* ordered Si0.5Ge0.25Sn0.25 (space group R3m, no. 160), uniaxial [1-100] strain of +2.4%: DFT-r2SCAN total energy per atom referenced to zero strain 5.113 meV atom⁻¹, tension-positive uniaxial stress 2.835 GPa
* LaRh3Ga2 (space group P6/mmm), -2% biaxial strain in the (0001) plane: DFT-PBEsol (remark: doubtful) total energy per atom referenced to zero strain 10.26 meV atom⁻¹